formula & theory & remark & result \\
\hline
P diffusion along the Σ5 (310)[001] symmetric tilt grain boundary in fcc Rh & RPBE & the same calculation in r2SCAN missed its lab check & Q = E$_f$ + E$_m$ along [001] (E$_f$ = 0 if no defect must form) 1.30 eV; Q = E$_f$ + E$_m$ along [1$\bar{3}$0] (E$_f$ = 0 if no defect must form) 1.50 eV; activation energy in the easiest direction minus the bulk value -0.59 eV; activation energy in the easiest direction minus the bulk value, plus the segregation energy -2.33 eV \\
Ti diffusion along the (21-31) twin boundary in hcp Ru & RPBE & the same calculation in r2SCAN missed its lab check; may depend on the cell's width & Q = E$_f$ + E$_m$ along [$\bar{1}$2$\bar{1}$$\bar{3}$] (E$_f$ = 0 if no defect must form) 2.60 eV; activation energy including any defect formation (in the plane, perpendicular to [-12-1-3]) 2.78 eV; activation energy in the easiest direction minus the bulk value -2.13 eV; activation energy in the easiest direction minus the bulk value, plus the segregation energy -2.61 eV \\
Au diffusion in bulk Cu & DFT-r2SCAN & this method missed its lab check & total activation energy for diffusion 1.79 eV \\